First-principles data

HfNiGe (space group F-43m), temperature: 300 by Boltzmann equation in PET-OMat, on a structure that the potential relaxed and DFT didn't -> average phonon thermal conductivity at 300 K from Boltzmann transport with an ML potential 17.15 W/mK, lattice contribution to the thermal conductivity at 300 K, maximum over all directions (Boltzmann transport, machine-learnt potential) 17.15 W/mK, lattice contribution to the thermal conductivity at 300 K, minimized over direction (Boltzmann equation, ML interatomic potential) 17.15 W/mK, lattice thermal conductivity anisotropy ratio κ_max/κ_min at 300 K (BTE, machine-learned potential) 1.00, κL,avg (300 K, isotopically pure, BTE, MLIP) 17.89 W/mK, MLIP-predicted mean relative line width of the phonon modes at 300 K from the Peierls-Boltzmann equation 0.6 %